Computed values

Crystal  Space group  Method  Magnitude of the S quadrupole coupling constant [MHz]  Highest ν$_{NQR}$(S) [MHz]
C6H5Cl2NaO4S  P21/c  r2SCAN+rVV10  1.31  0.668